Computed values

1. H2O adsorbed on Ru(0001) precovered with 1.3 dmbd per nm², 1.59 nm² cell, dmbd: 2,3-dimethylbutadiene: r2SCAN+rVV10//rev-vdW-DF2 (remark: the same calculation in rev-vdW-DF2 missed its lab check on clean surfaces) chemisorption or physisorption energy (negative if bound) -0.70 eV